Calculated properties

Formula & Space group & Case & Method & Remark & Result \\
\hline
GeSi3 & P-4m2 & Ni on Si's site, an ordered alloy, on the 1c site with 4 Si neighbours at a mean 2.36 Å & r2SCAN & - & closest nickel–silicon distance, charge state 0 2.20 Å; distance of the Ni atom from the lattice site, charge 0 0.21 Å; closest nickel–silicon distance, charge state -1 2.20 Å; distance of the Ni atom from the lattice site, charge -1 0.17 Å \\
freestanding Hf0.5Zr0.5O2 membrane with (011) faces and 8 cation layers, derived from the polar oIII polymorph (Pca2_1) & - & c is the polar axis, cation planes alternate between Hf and Zr, top and bottom surfaces each have 1 O replaced by 1 × 2 Cl per cell (37 Å²), face names follow the as-cut polarization & r2SCAN+rVV10 & not checked against measurements; the film left that phase as it relaxed, and what it became depends on the search & mean bond length of Cl bound to 1 cation (at the polarization's negative face) 2.38 Å; mean Bader charge of Cl bound to 1 cation (at the polarization's negative face) -0.63 e; ⟨M–Cl⟩ bond length of 2-coordinated Cl at the negative polar (P⁻) termination 2.74 Å; mean Bader charge q_B of chlorine with 2 cation neighbours at the negatively polarised face -0.70 e; ⟨M–O⟩ bond length of 3-coordinated O at the negative polar (P⁻) termination 2.09 Å; mean Bader charge q_B of oxygen with 3 cation neighbours at the negatively polarised face -1.29 e \\
bare (110) face of molybdenum & - & reaction [C6H17N2Si]* + Mo(cht)(CO)3 → [C6H17N2Si]Mo(cht)(CO)2* + CO (Mo(cht)(CO)3 = tricarbonyl(cycloheptatriene)molybdenum) at a full inhibitor layer of bis(dimethylamino)dimethylsilane (bound by SiMe2(NMe2)2 → SiC6H17N2* + ½ H2; 2.0 per nm²), surface cell area 1.54 nm², p = 10 Pa & transition-state theory on r2SCAN+rVV10 & not checked against measurements; an unconfirmed saddle; with estimated vibrations & base-10 logarithm of the per-site net rate in s⁻¹ at 150 °C, assuming no competing reactions -16.5; base-10 logarithm of the per-site net rate in s⁻¹ at 250 °C, assuming no competing reactions -14.1; base-10 logarithm of the per-site net rate in s⁻¹ at 350 °C, assuming no competing reactions -12.4 \\
diffusion of the O vacancy in bulk rock-salt MgO & - & charge +2 & PBEsol & not checked against measurements; no finite-size charge correction & activation energy for migration 2.07 eV \\
amorphous In-Ga-Zn oxide (In:Ga:Zn = 2:1:2) & - & O atom (neighbours In at 2.13 Å (which has 5 O), In at 2.20 Å (6 O), In at 2.22 Å (5 O), In at 2.52 Å (6 O); 2.34 Å from the defect) at an O vacancy (charge +2; the missing O was bonded to 3 In and 1 Zn; nearest metals In at 2.1 Å, Zn at 2.1 Å, In at 2.3 Å, In at 2.7 Å and In at 3.3 Å), 1 eV broadening, energy scale calibrated to ZnO's measured peak & r2SCAN with half a core hole & not checked against measurements; a learned potential made the glass & peak absorption cross section at the oxygen K edge (1st peak out of 4) 1.08 Mb; maximum cross-section σ_max of O K-edge absorption peak 2 of 4 0.72 Mb; O K-edge XANES peak cross-section (peak 3 of 4) 1.00 Mb; photoabsorption cross-section σ at O K-edge peak 4 of 4 0.44 Mb \\
bare Cu(111) & - & Cl atom (in Al2Cl5; bonded to 2 Al) of reacted Al2Cl6 (split into Al2Cl5 (on Cu) and Cl (on Cu)), coverage 1.14 per nm² & RPBE ΔSCF on r2SCAN+rVV10 geometries & not checked against measurements; other products may be lower & Cl 2p3/2 chemical shift from chlorine bonded to 2 Al in the free Al2Cl6 molecule, vacuum-referenced by adding the adsorbate-free surface's work function -3.00 eV \\
bare Si(100), with buckled dimers (p(2×2)) & - & etch step SF4(g) → F (on 1 Si) + SF3 (on 1 Si) (SF4 breaking its S-F bond), 1.18 nm² cell & HSE06-D3(BJ)//r2SCAN+rVV10 & its k-points omit Γ, so the gap may be too wide & calculated HOMO–LUMO gap of the thin slab before the step, including surface states 0.80 eV; pre-reaction highest occupied energy level of the slab with respect to vacuum -5.50 eV; position of the slab's lowest empty level prior to reaction, with the vacuum level set to zero -4.70 eV; calculated HOMO–LUMO gap of the thin slab with the reaction products adsorbed, including surface states 0.97 eV \\
InGaZnO4 in the amorphous state & - & Zn atom (bonded to 4 O at 1.92 to 2.02 Å), melt-quench model no. 4, without defects & r2SCAN with semicore states & such values missed their lab check; a learned potential made the glass & ⁶⁷Zn C_Q 19.4 MHz \\
gas-phase bond fission of BCl(NH3) yielding B(NH3) + Cl & - & - & B2GP-PLYP-D3(BJ)//ωB97X-D3(BJ) & not checked against measurements & energy required to break the bond at T = 0 K 4.84 eV \\
a-SiO2 slab with 4.1 surface OH per nm² & - & benzotriazole adsorbed, surface cell area 1.45 nm² & transition-state theory on r2SCAN+rVV10 & not checked against measurements; one patch of a glass that a learned potential made; the slab has a lower form & Arrhenius desorption activation energy of the intact molecule at 250 °C 1.34 eV; log10 of the prefactor of molecular desorption in s⁻¹ at 250 °C 18.7; log10 of the first-order rate constant for molecular desorption in s⁻¹ at 150 °C 2.7; log10 of the first-order rate constant for molecular desorption in s⁻¹ at 250 °C 5.8; log10 of the first-order rate constant for molecular desorption in s⁻¹ at 350 °C 7.9; log10 of the first-order rate constant for molecular desorption in s⁻¹ at 450 °C 9.3 \\
gas-phase formation of CrH(O)2Cl and BH2Cl from CrO2Cl2 and BH3 via ligand exchange & - & - & CCSD(T)//ωB97X-D3(BJ) & not checked against measurements; a species has a lower, rearranged form & reaction enthalpy ΔH_r (298 K) -14.8 kJ/mol \\
gas-phase dissociative electron attachment e⁻ + ZrEtCl → ZrCl + C2H5⁻ & - & - & B2GP-PLYP-D3(BJ)//ωB97X-D3(BJ) & not checked against measurements; a ground state's spin is unsure & thermochemical reaction threshold ΔE(0 K) 3.35 eV \\
gaseous PCl & - & name: phosphorus monochloride & ωB97X-D3(BJ) & - & zero-point energy 0.035 eV; harmonic vibrational frequency 571 1/cm \\
single Nb atom on freestanding 1T-ZrS2 monolayer with one S vacancy in the top S layer & - & adsorption from the upper side, 47 sheet atoms per supercell & HSE06+rVV10 on r2SCAN+rVV10 geometries & - & HOMO energy referenced to vacuum at the atom-bearing face -5.48 eV; LUMO level, with the atom-side vacuum level as zero -4.61 eV \\
gaseous SeHEt & - & name: ethylhydridoselenium & B2GP-PLYP-D3(BJ)//ωB97X-D3(BJ) & - & vertical ionization energy 8.78 eV \\
interstitial O in a stack of monoclinic HfO2(001) between Ti3AlC(001) electrodes & - & 7.6 Å from the electrode's outer plane at interface 1, in the monoclinic HfO2, 7.5×10¹³ per cm² & r2SCAN & one site in one model; the defect moves or rebonds away from this site & q at E_F of the electrode -2 e; number of electrons transferred from the defect to the electrode (Bader) -0.46; q_B(O), the net Bader charge -1.32 e; distance from the O atom to its nearest bonded neighbour, Hf 2.03 Å \\
Pt(CH2)(CH3)* decomposition to Pt(CH3)* + CH2* on an Si-terminated PtSi(011) slab with axes labelled so that b < a < c & - & - & rev-vdW-DF2 & - & Pt-C bond length in the transition state (breaking bond) 2.75 Å; magnitude of the TS imaginary frequency with the slab atoms held fixed 176 1/cm; Q_ads^TS (Bader, net) -1.45 e; change in forward activation energy on including zero-point energy -0.02 eV \\
polar orthorhombic (Pca21) ZrO2 with Cd on 6.25% of the cation sites and compensating vacancies on 3.12% of the O sites & - & stress-free, one quasi-random Zr30Cd2O62 cell, uniform polarization reversal with the polar and spacer layers swapping roles & HSE06 on r2SCAN+rVV10 geometries & - & calculated E_g (at the transition state) 4.78 eV \\
protonolysis channel of the gas-phase MoF6 + (CH3)3CNH2 reaction leading to Mo((CH3)3CNH)F5 + HF & - & - & r2SCAN-D4//ωB97X-D3(BJ) & the same calculation in ωB97M-V missed its lab check on activation energies & activation enthalpy at 298 K relative to the separated reactants on the singlet surface 56.1 kJ/mol \\
Nb (niobium) & Im-3m & free-standing [111] nanowire (d = 1.73 nm), periodic cell of 37 atoms, current parallel to the wire, at 300 K & RPBE on rescaled r2SCAN geometries & not checked against measurements; functionals differ widely on its moments; its moments gain little, and may vanish with more k-points; the k-mesh may miscount a channel & ballistic conductance 25.8 G₀; ballistic Landauer conductance per cross-sectional area G/A 0.839 ×10¹⁵ S/m²; ratio of ballistic conductance per cross-sectional area to that of the bulk 0.457; CRTA conductivity divided by the bulk value at identical τ 0.268 \\
gas-phase dissociation TeH(NMe2) → Te(NMe2) + H & - & - & ωB97M-V//ωB97X-D3(BJ) & not checked against measurements & energy required to break the bond at T = 0 K 2.52 eV \\
amorphous phase of In-Ga-Zn-O with 2:2:1 cation stoichiometry & - & In atom (bonded to 6 O; 3.89 Å from the defect) at interstitial H (charge -1; as H on metal; nearest metals In at 1.8 Å, In at 1.9 Å, Ga at 2.7 Å, Ga at 3.2 Å and In at 3.4 Å) & HSE06 on r2SCAN geometries & such values missed their lab check, which had only other elements; a learned potential made the glass; usually not the lowest form at this charge; the sign means little, as η is near 1 & C_Q (e²qQ/h) of ¹¹⁵In 164 MHz \\
amorphous In-Ga-Zn oxide (In:Ga:Zn = 3:2:1) & - & O atom (bonded to 1 In, 1 Ga and 1 Zn; 3.28 Å from the defect) at interstitial H (charge -1; as H on metal; nearest metals In at 1.7 Å, In at 2.0 Å, Ga at 2.6 Å, Ga at 2.7 Å and Ga at 3.5 Å) & r2SCAN & such values missed their lab check; a learned potential made the glass; usually not the lowest form at this charge & nuclear quadrupole coupling constant C_Q of ¹⁷O 4.13 MHz; electric field gradient asymmetry parameter 0.73 \\
the gas-phase ion-pair formation e⁻ + WF5(NCO) → WF5⁺ + NCO⁻ + e⁻ & - & - & r2SCAN-D4//ωB97X-D3(BJ) & not checked against measurements & thermochemical reaction threshold ΔE(0 K) 9.40 eV \\